Computed values

α-Al$_2$O$_3$ (0001) (hydroxylated, bridging OH: 15.3 nm⁻²), F atom (in F5W; bonded to W; accepting an H bond from O; one of 4 alike) of the adsorbed product of the step O-H* + WF6 → O-WF5* + HF, coverage 0.73 per nm² | r2SCAN+rVV10 (remark: the product may have lower forms) | bond length F-W 1.88 Å | hydrogen-bond length from H to its acceptor (accepted from O) 1.92 Å | height above the adsorbate-free surface's top heavy atom 2.5 Å
pristine Ir(111), F atom (in F4W; bonded to W; one of 4 alike) of the adsorbed product of the step WF5* → WF4* + F* (earlier: WF6 dissociates at its bond to F), coverage 0.98 per nm² | r2SCAN+rVV10 (remark: the product may have lower forms) | bond length F-W 1.86 Å | height above the adsorbate-free surface's top heavy atom 3.0 Å
non-crystalline InGaZnO$_4$ carrying 6.9 OH per nm² of surface, F atom (bonded to W; accepting an H bond from O; one of 4 alike) of intact adsorbed WF6, coverage 0.86 per nm² | r2SCAN+rVV10 (remark: one small patch, and a learned potential made the glass; the surface is metastable, as it has a lower form; a bond of the surface opens) | bond length F-W 1.92 Å | hydrogen-bond length from H to its acceptor (accepted from O) 2.15 Å | height above the adsorbate-free surface's top heavy atom 0.9 Å
pristine W(110), F atom (bonded to W of the surface; one of 2 alike) of reacted SF6 (split into FS (on W) and 5 × F (on W)), coverage 0.88 per nm² | r2SCAN+rVV10 (remark: other products may be lower) | bond length F-W (to the surface) 1.88 Å | height above the adsorbate-free surface's top heavy atom 2.1 Å
bare (001) surface of monoclinic HfO$_2$, F atom (in F5W; bonded to W; one of 2 alike) of reacted WF6 (split into F5OW (with O from the slab, on Hf) and F (on Hf)), coverage 0.95 per nm² | r2SCAN+rVV10 (remark: the surface is metastable, as it has a lower form; other products may be lower) | bond length F-W 1.83 Å | height above the adsorbate-free surface's top heavy atom 3.0 Å
Mo(110)-(2×1) with 0.5 ML of O in threefold hollow sites, F atom (in F5W; bonded to W, and to Mo of the surface; one of 2 alike) of the adsorbed product of the step WF6 → WF5* + F*, coverage 0.89 per nm² | r2SCAN+rVV10 (remark: the product may have lower forms) | bond length F-W 2.16 Å | bond length F-Mo (to the surface) 2.13 Å | height above the adsorbate-free surface's top heavy atom 0.8 Å
AlN(10-10) with coadsorbed NH$_2$ and H, one on each first-layer Al and N atom, respectively, F atom (in F5W; bonded to W; accepting 2 H bonds from N; one of 4 alike) of the adsorbed product of the step N-H* + WF6 → N-WF5* + HF, coverage 1.08 per nm² | r2SCAN+rVV10 (remark: the product may have lower forms) | bond length F-W 1.98 Å | shortest hydrogen-bond length from H to its acceptor (accepted from N) 1.82 Å | height above the adsorbate-free surface's top heavy atom 0.7 Å
pristine NiSi(010) in the Pnma setting with b as the smallest lattice parameter, F atom (bonded to W, and to Ni of the surface) of intact adsorbed WF6, coverage 0.89 per nm² | r2SCAN+rVV10 (remark: the thin slab distorts; the surface is metastable, as it has a lower form; partly dissociated, with a bond stretched by over 18%; at best metastable, as a reacted form is lower) | bond length F-W 1.93 Å | bond length F-Ni (to the surface) 2.15 Å | height above the adsorbate-free surface's top heavy atom 2.1 Å